atomic N adsorbed on amorphous SiO2 with 4.1 Si-CH3 per nm², coverage 0.69 per nm², reacted: CH3N (with CH3 from the surface, on Si)
functional: ωB97M-V//r²SCAN+rVV10
remark: not checked against measurements; one small patch, and a learned potential made the glass; other products may be lower
adsorption energy of the reacted state relative to the gas-phase molecule (negative if exothermic): -3.57 eV

HI adsorbed on the clean, buckled-dimer Si(100)-p(2×2) surface, coverage 0.85 per nm², reacted: split into I (on Si) and H (on Si), 1 I-H bond opened
functional: HSE06-D3//r²SCAN+rVV10
remark: the same calculation in r2SCAN+rVV10 missed its lab check; other products may be lower
adsorption energy of the reacted state relative to the gas-phase molecule (negative if exothermic): -3.10 eV

Zr(NMe2)4 adsorbed on hydroxylated wurtzite ZnO(10-10), with 3.0 terminal OH, 3.0 bridging OH and 3.0 H2O per nm², coverage 0.75 per nm², reacted: ZrC8H25N4 (with H from the surface, on O), 1 C-H bond opened and 1 N-H bond formed
functional: r²SCAN+rVV10
remark: not checked against measurements; other products may be lower
adsorption energy of the reacted state relative to the gas-phase molecule (negative if exothermic): -2.33 eV

clean Si-Co-Si trilayer-terminated CoSi₂(111) with adsorbed H₂S, coverage 0.91 per nm², reacted: split into SH (on Co and Si) and H (on Co), 1 S-H bond opened
functional: r²SCAN+rVV10
remark: not checked against measurements; other products may be lower
adsorption energy of the reacted state relative to the gas-phase molecule (negative if exothermic): -2.07 eV

atomic N adsorbed on chlorinated monoclinic HfO2(-111), with 2.3 terminal Cl and 6.9 bridging Cl per nm², coverage 0.76 per nm², reacted: NCl (with Cl from the surface, on Hf)
functional: r²SCAN+rVV10
remark: not checked against measurements; other products may be lower
adsorption energy of the reacted state relative to the gas-phase molecule (negative if exothermic): -1.70 eV

NH₂ adsorbed on H-terminated Ge(100)-(2×1) with one H per dimer atom, coverage 0.78 per nm², reacted: NH3 (with H from the surface, unbound)
functional: ωB97M-V//r²SCAN+rVV10
remark: not checked against measurements; other products may be lower
adsorption energy of the reacted state relative to the gas-phase molecule (negative if exothermic): -1.95 eV

SiMe2Cl2 adsorbed on amorphous Al2O3 with 7.2 OH per nm², coverage 0.90 per nm², reacted: split into SiC2H6Cl (on O) and Cl (unbound), 1 Si-Cl bond opened
functional: rev-vdW-DF2//r²SCAN+rVV10
remark: not checked against measurements; one small patch, and a learned potential made the glass; the surface is metastable, as it has a lower form; other products may be lower
adsorption energy of the reacted state relative to the gas-phase molecule (negative if exothermic): -1.31 eV

HBr adsorbed on the bare (111) facet of Pt, coverage 0.94 per nm², reacted: split into Br (on Pt) and H (on Pt), 1 Br-H bond opened
functional: RPBE
remark: the same calculation in r2SCAN+rVV10 missed its lab check
adsorption energy of the reacted state relative to the gas-phase molecule (negative if exothermic): -0.90 eV

SiCl₄ on the clean TiO₂-terminated tetragonal SrTiO₃(001) surface, coverage 0.83 per nm², reacted: split into SiCl2 (on O and Ti) and 2 × Cl (on Ti), 2 Si-Cl bonds opened
functional: r²SCAN+rVV10
remark: not checked against measurements; the real surface's reconstruction is left out; other products may be lower
adsorption energy of the reacted state relative to the gas-phase molecule (negative if exothermic): -3.35 eV

O₂ on W(110) precovered with 0.5 ML O in threefold hollow sites, (2×1) cell, coverage 0.88 per nm², reacted: split into 2 × O (on W), 1 O-O bond opened
functional: rev-vdW-DF2
remark: not checked against measurements; other products may be lower
adsorption energy of the reacted state relative to the gas-phase molecule (negative if exothermic): -7.82 eV

SiCl4 adsorbed on bare Ru(10-10), coverage 1.09 per nm², reacted: split into SiCl2 (on Ru) and 2 × Cl (on Ru), 2 Si-Cl bonds opened
functional: vdW-DF2
remark: the same calculation in r2SCAN+rVV10 missed its lab check; other products may be lower
adsorption energy of the reacted state relative to the gas-phase molecule (negative if exothermic): -2.87 eV

GeCl₄ on clean anatase TiO₂(101), coverage 0.86 per nm², reacted: split into GeCl3 (on O and Ti) and Cl (on Ti), 1 Ge-Cl bond opened
functional: HSE06-D3//r²SCAN+rVV10
remark: not checked against measurements; other products may be lower
adsorption energy of the reacted state relative to the gas-phase molecule (negative if exothermic): -1.41 eV